DFT results

- HfZrMnCo [F-43m]: r2SCAN heat of formation -0.14 eV atom⁻¹
- La2TiPt4Sn3 [P-4m2]: r2SCAN heat of formation -0.98 eV atom⁻¹
- Hf2Zr2Al3 [No. 191]: r2SCAN heat of formation -0.49 eV atom⁻¹
- C7H3O2N2Cl [P-1]: r2SCAN+rVV10 heat of formation 0.03 eV atom⁻¹
- RhPd14Ag [Amm2]: r2SCAN heat of formation 0.03 eV atom⁻¹
- TaTe2 (tantalum ditelluride) [No. 166]: r2SCAN+rVV10 heat of formation -0.39 eV atom⁻¹
- AgAu7Ga2 [No. 139]: r2SCAN heat of formation -0.09 eV atom⁻¹
- PuTaO6 [No. 12]: r2SCAN heat of formation -2.53 eV atom⁻¹
- ZnSc6Se3S2 [No. 12]: r2SCAN heat of formation -1.67 eV atom⁻¹
- BaMg5As4 [No. 164]: r2SCAN heat of formation -0.95 eV atom⁻¹
- Sr3Mg2Au4 [No. 12]: r2SCAN heat of formation -0.70 eV atom⁻¹
- LaCoSi2 [No. 166]: r2SCAN heat of formation -0.70 eV atom⁻¹
- SrAc2Se4 [I-42d]: r2SCAN+rVV10 heat of formation -2.41 eV atom⁻¹
- Hf3GeAs2 [Immm]: r2SCAN heat of formation -0.96 eV atom⁻¹
- Li3Ca2MoO6 [C2/m]: r2SCAN+U heat of formation -2.52 eV atom⁻¹
- CrPdPt3 [No. 12]: r2SCAN heat of formation -0.21 eV atom⁻¹
- Sr8As5H [No. 82]: r2SCAN+rVV10 heat of formation -1.26 eV atom⁻¹
- Sr6N3HCl2 [No. 164]: r2SCAN heat of formation -1.37 eV atom⁻¹
- Sc2Pd8P [No. 71]: r2SCAN heat of formation -0.74 eV atom⁻¹
- kukharenkoite Ba2Ce(CO3)3F: r2SCAN+U heat of formation -2.72 eV atom⁻¹
- Y2Pt2In [No. 127]: r2SCAN heat of formation -1.19 eV atom⁻¹
- Rh5PdAl6 [No. 71]: r2SCAN heat of formation -1.09 eV atom⁻¹
- C10H14N8O4S2 [No. 14]: r2SCAN+rVV10 heat of formation -0.21 eV atom⁻¹
- L12 HoGa3: r2SCAN heat of formation -0.55 eV atom⁻¹